* Sc2Pt4GaSn [Amm2]: r2SCAN ε″ (interband, 0.5 eV) 31, ε″ (interband, 0.75 eV) 23, ε″ (interband, 1 eV) 27, ε″ (interband, 1.25 eV) 28, ε″ (interband, 1.5 eV) 26, ε″ (interband, 2 eV) 20